Calculated properties

| formula | symmetry | functional | result |
|---|---|---|---|
| Ce-Cu-Pb compound CeCuPb | P6_3/mmc | DFT-r2SCAN | D(E_F) with spin-orbit interaction 0.15 per eV per atom |
| nickel chromium selenide (NiCr2Se4) | C2/m | DFT-r2SCAN | second-order elastic constant C46 3.3 GPa |
| CaRu2AsP | I4mm | DFT-r2SCAN | second-order elastic constant C11 266 GPa; second-order elastic constant C12 99.8 GPa; second-order elastic constant C13 53.8 GPa; second-order elastic constant C33 105 GPa; second-order elastic constant C44 53.4 GPa; second-order elastic constant C66 125 GPa |
| Y-Sc-Ir compound YScIr | P-62m | DFT-r2SCAN | average imaginary part of the interband relative permittivity (800–2500 nm) 22 |
| Pd2PtCd | Cmmm | DFT-r2SCAN | volume per atom 15.8 A^3/atom |
| nickel thorium iodide (NiThI) | C2/m | r²SCAN+rVV10 | L* value 65; a* value -4; yellowness (b*) 1; chroma C* 4 |
| Ni-Mn-Ga compound Ni2MnGa | I4/mmm | DFT-r2SCAN | volume per atom 12.0 A^3/atom |
| Sc-Ni-Cu compound ScNi2Cu3 | P6/mmm | DFT-r2SCAN | λ_dip (reflectance) 480 nm; reflectance at the dip minimum 55 % |
| SnSb4O12 | I4/mmm | DFT-r2SCAN | energy above the ground-state hull 96 meV atom⁻¹; cohesion energy 4.20 eV/atom; mass per unit volume 6.11 g cm⁻³; SOC-corrected formation energy -1.388 eV/atom |
| silver tin arsenide (AgSn2As3) | Cc | DFT-HSE06 | calculated energy band gap 0.00 eV |
| yttrium tungsten germanide (YWGe3) | P6_3/mmc | DFT-r2SCAN | volume per atom 18.9 A^3/atom |
| Zr8Sn | I4/mmm | DFT-r2SCAN | Zr 4d orbital occupancy per atom 3.1; normalized first moment of the occupied Zr 4d projected density of states about E_F -1.39 eV; Sn 5s orbital occupancy per atom 1.3; normalized first moment of the occupied Sn 5s projected density of states about E_F -8.12 eV; Sn 5p orbital occupancy per atom 3.1; normalized first moment of the occupied Sn 5p projected density of states about E_F -2.90 eV |
| iron nickel arsenide (Fe4Ni15As) | P4/mmm | DFT-r2SCAN | formation energy per atom -0.13 eV/atom |
| lanthanum aluminum germanide (La2Al2Ge3) | C2/m | DFT-r2SCAN | imaginary dielectric function ε_2 (interband only) at 0.5 eV 31; imaginary dielectric function ε_2 (interband only) at 0.75 eV 18; imaginary dielectric function ε_2 (interband only) at 1 eV 15; imaginary dielectric function ε_2 (interband only) at 1.25 eV 16; imaginary dielectric function ε_2 (interband only) at 1.5 eV 17; imaginary dielectric function ε_2 (interband only) at 2 eV 17 |
| sodium copper cadmium fluoride (NaCuCdF6) | P-31c | r²SCAN shifted to the HSE06 gap | ordinary-ray index of refraction at a wavelength of 589 nm 1.62; n (E ∥ c, λ = 589 nm) 1.57 |
| plutonium americium oxide (PuAm2O6) | P-3m1 | r²SCAN+U | L* value 38; a* value -3; yellowness (b*) -12; chroma C* 12 |